Simulation summary

NiAs-type TiS, [1-100] axis strained uniaxially by -1.2%; PET-MAD-S 1.6 (machine-learned potential) (remark: without LO-TO splitting); highest zone-center phonon frequency: 333 cm⁻¹
tetragonal Pd2PtAg [P4/mmm]; DFT (LDA); density of states within about 0.2 eV of the Fermi level: 1.416 states/eV per atom; mean Fermi velocity: 2.603 10⁵ m/s